Within GFN1-xTB (tight binding), Ga5Al3As8 in P3m1 (P3m1 order with 38% unlike pairs) is found to have an energy relative to the P3m1 order with 25% unlike pairs of -5.908 meV/atom.